DFT results

ligand dissociation (Al(N(CH3)2)3F* → Al(N(CH3)2)2F* + N(CH3)2*) on the Al termination of RuAl(100) by harmonic transition-state theory on r2SCAN+rVV10//rev-vdW-DF2 (remark: the same calculation in rev-vdW-DF2 missed its lab check on barriers) -> log10 of the forward rate coefficient in s⁻¹ at 200 °C 7.1, log10 of the forward rate coefficient in s⁻¹ at 300 °C 8.1, log10 of the forward rate coefficient in s⁻¹ at 400 °C 8.8, log10 of the reverse rate constant in s⁻¹ at 300 °C, per site at unit coverages 4.4
reaction Mo(C6H6)2* → Mo(cyclo[CCHCHCHCHCH])(C6H6)* + H* on Mo(110) precovered with 1.1 C6H6 per nm², A = 1.75 nm² by harmonic transition-state theory on optB88-vdW//rev-vdW-DF2 (remark: the same calculation in rev-vdW-DF2 missed its lab check on clean surfaces' barriers; may be too fast, as any rise to the separated fragments isn't counted) -> log10 of the forward rate coefficient in s⁻¹ at 200 °C 5.8, log10 of the forward rate coefficient in s⁻¹ at 300 °C 7.0, log10 of the forward rate coefficient in s⁻¹ at 400 °C 7.9
the reaction Ti(N(CH3)2)2Cl* → Ti(N(CH3)2)2* + Cl* on Al-terminated γ-TiAl(110) by harmonic transition-state theory on r2SCAN+rVV10//rev-vdW-DF2 (remark: the same calculation in rev-vdW-DF2 missed its lab check on barriers; the energy of spin polarization is rev-vdW-DF2's; the slab's lower magnetic state isn't used) -> log10 of the forward rate coefficient in s⁻¹ at 200 °C 6.5, log10 of the forward rate coefficient in s⁻¹ at 300 °C 7.7, log10 of the forward rate coefficient in s⁻¹ at 400 °C 8.5, log10 of the reverse rate constant in s⁻¹ at 300 °C, per site at unit coverages 11.6
reaction Ir(acac)* + H* → Ir* + Hacac* on Al/Ir-terminated IrAl(110), Hacac: acetylacetone (enol), acac: acetylacetonate by harmonic transition-state theory on optB88-vdW//rev-vdW-DF2 (remark: the same calculation in rev-vdW-DF2 missed its lab check on barriers) -> log10 of the forward rate constant in s⁻¹ at 200 °C, per site at unit coverages -4.0, log10 of the forward rate constant in s⁻¹ at 300 °C, per site at unit coverages -1.1, log10 of the forward rate constant in s⁻¹ at 400 °C, per site at unit coverages 1.0, log10 of the reverse rate constant in s⁻¹ at 300 °C, per site at unit coverages 5.8
reaction Ir(MeCp)(cod)* + O* → Ir(cyclo[C(CH2)CHCHCHCH])(cod)* + OH* on Ir(111), cod: 1,5-cyclooctadiene by harmonic transition-state theory on rev-vdW-DF2 (remark: this method missed its lab check on barriers) -> log10 of the forward rate constant in s⁻¹ at 200 °C, per site at unit coverages 1.6, log10 of the forward rate constant in s⁻¹ at 300 °C, per site at unit coverages 3.5, log10 of the forward rate constant in s⁻¹ at 400 °C, per site at unit coverages 4.8, log10 of the reverse rate constant in s⁻¹ at 300 °C, per site at unit coverages -17.1
reaction cymene* + O* → cyclo[C(C(CH3)2)CHCHC(CH3)CHCH]* + OH* on Ru(0001), cymene: p-cymene by harmonic transition-state theory on RPBE//rev-vdW-DF2 -> log10 of the forward rate constant in s⁻¹ at 200 °C, per site at unit coverages 1.4, log10 of the forward rate constant in s⁻¹ at 300 °C, per site at unit coverages 3.6, log10 of the forward rate constant in s⁻¹ at 400 °C, per site at unit coverages 5.0, log10 of the reverse rate constant in s⁻¹ at 300 °C, per site at unit coverages 5.8
formation of SiCl2* and iPr-amd* from SiCl2N(C(CH3)(NCH(CH3)2))(CH(CH3)2)* on the CoSi2(110) surface terminated by Co and Si atoms, iPr-amd: N,N'-diisopropylacetamidinate by harmonic transition-state theory on RPBE//rev-vdW-DF2 -> log10 of the forward rate coefficient in s⁻¹ at 200 °C 10.7, log10 of the forward rate coefficient in s⁻¹ at 300 °C 11.2, log10 of the forward rate coefficient in s⁻¹ at 400 °C 11.5, log10 of the reverse rate constant in s⁻¹ at 300 °C, per site at unit coverages 2.7
SiHCH3* → CH3* + SiH* on Si-terminated RhSi(011) (MnP type, lattice parameters b < a < c) by harmonic transition-state theory on optB88-vdW//rev-vdW-DF2 (remark: the same calculation in rev-vdW-DF2 missed its lab check on barriers) -> log10 of the forward rate coefficient in s⁻¹ at 200 °C 2.8, log10 of the forward rate coefficient in s⁻¹ at 300 °C 4.5, log10 of the forward rate coefficient in s⁻¹ at 400 °C 5.7, log10 of the reverse rate constant in s⁻¹ at 300 °C, per site at unit coverages 4.5